| crystal | case | functional | remark | ²⁷Al Fermi contact coupling A_iso [MHz] | ²⁷Al dipolar hyperfine coupling b (A_∥ = a_iso + 2b) [MHz] |
|---|---|---|---|---|---|
| 2H-AlN | Si-vacancy pair (SiAl–VAl), charge +1, spin 3/2, about C1 symmetry, nucleus: Al with 4 N at 1.86 to 1.92 Å, 4.6 Å from the atom with the most spin | DD-PBE0 on HSE06 geometries | the ground state is unsure; the isotropic part lacks core polarization | -9.74 | 0.34 |